Computed values

- red lead (P21/c, no. 14), constrained to the Sn3O4 lattice: vdW-DF3-opt2 calculated energy band gap 1.84 eV; vs expt.: unstrained Pb3O4 (red lead, P42/mbc): band gap = 2.14 eV
- Mo2NiAs (P21/m, no. 11): PBEsol+DMFT calculated energy band gap 0.00 eV
- Ba2HfOS3 (Immm, no. 71): DFT-PBEsol calculated energy band gap 1.59 eV
- Ti5Mo4 (P-3m1, no. 164), under biaxial strain of +2.4% in the (10-10) plane, other dimensions fixed: HSE03 calculated energy band gap 0.00 eV
- rhombohedral antimony telluride (R-3m, no. 166), [11-20], [1-100] shear strain component = +3.6%: GW (G0W0 from HSE06) calculated energy band gap 0.24 eV; vs expt.: unstrained Sb2Te3 (rhombohedral, R-3m): band gap = 0.3 eV
- CuS2C2O6F6 (P-1, no. 2), under uniaxial strain of -1.5% in the [010] direction: PBE0 calculated energy band gap 4.00 eV
- IrRhPt4Al8 (P2/m, no. 10): DFT-PBEsol calculated energy band gap 0.00 eV
- TiMoN2 (P4/mmm, no. 123): hybrid DFT (HSE06) calculated energy band gap 0.00 eV
- Ba2PtIrSb2 (P-6m2, no. 187): hybrid DFT (HSE06) calculated energy band gap 0.00 eV
- LaAlTeSe (Pm, no. 6): MGGAC calculated energy band gap 0.86 eV
- NaLi2CrF6 (R-3, no. 148), constrained to the NaLi2MoF6 lattice: DSH calculated energy band gap 12.09 eV
- NaBaZnBi (F-43m): hybrid DFT (HSE06) calculated energy band gap 0.91 eV